crystal; space group; case; method; remark; result; measured
La5As4S; I4/mmm; (110) surface, 6.1 Å film; TM; -; theoretical band gap 0.00 eV; -
β-TaNO; P21/c; Y substituting for Ta, 1 in 8; LDA; doubtful: it includes the strain energy of another functional's geometry; substitution energy 2.17 eV; -
tetragonal ZnCu3Ni4; I4/mmm, #139; (1 0 0) surface, t_film = 4.0 Å; GGA-PBEsol; -; work function 4.95 eV; -
chalcopyrite CGSe; -; (1 1 0) surface, t_film = 7.9 Å; PBEsol+D3; -; electron affinity 3.86 eV; CuGaSe2 (I-42d): electron affinity 4 eV
monoclinic V2MgO2F6; C2, #5; -; GGA-PBEsol; -; largest spin moment on one atom 0.850 μB; -
monoclinic ordered Cd0.8Hg0.2Se0.2Te0.8; Cm, #8; vanadium on the cadmium site (site 4 of 4), 1 of 12 replaced; HSE; doubtful: it includes the strain energy of another functional's geometry; substitution energy 0.04 eV; -
orthorhombic MoSTe; Imm2, #44; sheet, thickness 1 layer; HSE; -; ionization potential 5.51 eV; -
Ti2V3Al; Amm2; -; r²SCAN; -; "density of states within about 0.4 eV of the Fermi level 1.239 states/eV per atom; shear modulus (Hill average) 57.25 GPa; Young's modulus (Hill average) 151.8 GPa; Poisson's ratio (Hill average) 0.326; longitudinal speed of sound in a polycrystal 6.574 km/s; transverse speed of sound in a polycrystal 3.342 km/s"; -
Au4InPbSb2; Fmmm; -; GGA-PBEsol; -; density of states within about 0.4 eV of the Fermi level 0.432 states/eV per atom; -
trigonal TaHfS2Te2; P3m1, #156; bromine on the tellurium site (next to 3 Ta), doped with 25% bromine; r2SCAN+D3(BJ); -; "lattice constant a 3.624 Å; lattice constant c 12.69 Å; mean distance from the doped site to its 3 nearest neighbours 2.741 Å; change in volume per atom -2.150 %"; -
marcasite-type nickel diselenide; Pnnm, #58; (0 0 1) surface, t_film = 7.3 Å; LDA; -; work function 4.93 eV; -
orthorhombic GaLaCaSi; Amm2, #38; tin on the silicon site, 1 of 7 replaced; HSE12s; -; density of states within about 0.4 eV of the Fermi level 0.408 states/eV per atom; -
tetragonal Mg2Ba3; P4/mmm, #123; -; GGA-PBEsol; -; volume 43.3 Å³ per atom; -
orthorhombic ordered In0.75Ga0.25Te0.25Se0.75; Pmn21, #31; -; HSE06+D3(BJ); -; "theoretical widest gap near the Fermi level 1.182 eV; theoretical gap between filled and empty levels 1.182 eV"; -
orthorhombic InAu5Pd6; Immm, #71; neutral palladium vacancy (next to 6 Au, 2 In and 4 Pd), 36-atom supercell, referenced to the pure elements; GGA-PBEsol; -; defect formation energy 1.03 eV; -
Ag2CdSiSe3Te; Cm; Cu substituting for Cd, 1 in 4; HSE; doubtful: it includes the strain energy of another functional's geometry; substitution energy 1.45 eV; -